Simulation summary

HSE06 gives a neutral vacant Cd site (Va_Cd) in Bi2CdK4 (space group R-3m) (28-atom cell, from the pure elements) (remark: doubtful: it includes the strain energy of another functional's geometry) a formation energy of 1.16 eV.

MACE-MPA-0 (machine-learned potential) gives Ga4Rh5Ti (space group P4/mmm) (remark: doubtful: it relaxed to a cell whose proportions differ from the given one's by over 8%) a formation energy of -0.74 eV/atom.

r2SCAN predicts that neutral interstitial F (F_i) in BeCdSe2 (space group P-4m2) (32-atom cell) has a max. displacement of host atoms of 0.969 Å.

r2SCAN+rVV10 predicts that the (110) facet of Au2MgMn (space group Fm-3m) (9.0 Å film) has an E_vac − EF of 4.26 eV.

PBEsol predicts that the (110) facet of Ag4Cu3 (space group C2/m) (10.9 Å film) has a N(E) within ~0.2 eV of EF of 0.288 states/eV per atom.

AM05 gives GePSbZn (space group I212121) (remark: doubtful: it includes the strain energy of another functional's geometry) a formation energy of -0.03 eV/atom.

r2SCAN predicts that a neutral vacant Ba site (Va_Ba) in BaCaMg (space group I4mm) (27-atom cell, from the pure elements) has a formation energy of 1.42 eV.

SOGGA predicts that Ni substituting for Al in Nb3Al2C (space group P4132) (1 in 8) has a substitution energy of -0.01 eV.

PBEsol+DMFT gives a (110) film of Ti3Sn (about 10 Å thick) a calculated Eg of 0.00 eV.

PBEsol gives the (010) facet of ordered Mg0.4Cd0.6Se0.4Te0.6 (space group Cm) (6.7 Å film) an ionization potential of 5.52 eV.

r2SCAN predicts that Sc5Sb4Se (space group Immm) has a formation energy of -1.28 eV/atom.

r2SCAN predicts that neutral In on the Cr site (In_Cr) in Br2CrFIn (space group P4/mmm) (30-atom cell) has a mean outward relaxation of the nearest neighbours around the defect of 0.289 Å and a max. displacement of host atoms of 0.289 Å.

HSE06 gives Pb substituting for Mg in MgRh2Pt (space group P4/mmm) (1 in 8) a substitution energy of 1.44 eV.

PBEsol predicts that Mg replacing Al (Mg_Al) in aluminum orthovanadate (space group P2/c) (1 in 4) (remark: doubtful) has a calculated largest spacing between adjacent energy levels near the Fermi level of 1.501 eV.

HSE06 predicts that the (10-10) facet of Co3SnTa2 (space group P63/mmc) (12.9 Å film) has a calculated Eg of 0.00 eV.

PBEsol gives a (0001)-cut slab of Cr3N2 (about 7 Å thick, with C for the outermost N) an E_vac − EF of 6.01 eV.

r2SCAN gives Ga3Al2P5 (space group C2) an a-axis length of 12.21 Å, a cell length b of 5.463 Å and a c-axis length of 8.637 Å.

HSE06 gives Al3CoHfNi2Zr2 (space group Amm2) a N(E) within ~0.4 eV of EF of 0.454 states/eV per atom, a frequency of the highest optical mode at Γ in the computed cell of 336.7 cm-1 and a mixing energy relative to Zr3CoNi2Al3 and Hf3CoNi2Al3 in the P-62m structure of 0.593 meV per atom.

TM gives the (010) facet of ordered Sc0.25In0.25Al0.5N (space group C2/m) (7.6 Å film) an E_vac − E_CBM of 4.17 eV.

r2SCAN-L gives IrPd3Yb2 (space group R-3m) a volume per atom of 18.1 A^3/atom.

r2SCAN gives the (10-11) facet of Al7In6 (space group R-3m) (9.5 Å film) a surface formation energy of 0.56 J m-2.

r2SCAN predicts that the (100) facet of Ca2InPt2 (space group C2/c) (4.8 Å film) has a N(E) within ~0.2 eV of EF of 0.507 states/eV per atom.

PBEsol gives a neutral Sn vacancy in ZnSn2 (space group Fm-3m) (24-atom cell, Sn-rich) (remark: doubtful) a formation energy of 0.80 eV.

r2SCAN gives the (0001) facet of Ga2Pt2ScZn2 (space group R-3m) (20.7 Å film) a mean NN distance of 2.574 Å, a film thickness measured between the outermost atomic centers of 19.20 Å and a shortest interatomic distance d_min of 2.507 Å.

PBEsol gives the (101) facet of Ba5GaZn4 (space group P4/mmm) (11.7 Å film) (remark: doubtful) a N(E) within ~0.2 eV of EF of 0.855 states/eV per atom.

r2SCAN gives the (11-20) facet of MgRh4Zr3 (space group R-3m) (11.4 Å film) a N(E) within ~0.2 eV of EF of 0.499 states/eV per atom.

r2SCAN predicts that a neutral vacant Mo site (Va_Mo) (site 5 of 7) in Mo13Nb3 (space group Amm2) (32-atom cell, Mo-rich) has a formation energy of 3.41 eV.

HSE06 gives the (100) surface of BeHg2Te3 (space group Cmc21) (13.1 Å film) a calculated Eg of 1.80 eV.

HISS gives a neutral Cu vacancy in MgPdCuO4 (space group Imma) (28-atom cell) a calculated largest spacing between adjacent energy levels near the Fermi level of 1.653 eV, a calculated highest occupied to lowest unoccupied eigenvalue gap of 1.653 eV, a net spin magnetic moment per cell of 1 μ_B and a maximum site-projected spin moment of 0.807 μ_B.

vdW-DF2 predicts that a (11-20)-cut slab of IrNiSrZn (about 8 Å thick, with Co for the outermost Ir) has a magnetic moment of 0.24 μB/atom.

r2SCAN+SOC gives the (010) facet of Rh2Y2Zn (space group C2/c) (5.3 Å film) an E_vac − EF of 3.16 eV.

r2SCAN gives the (001) facet of YZn6Zr5 (space group Immm) (14.1 Å film) a N(E) within ~0.2 eV of EF of 0.734 states/eV per atom.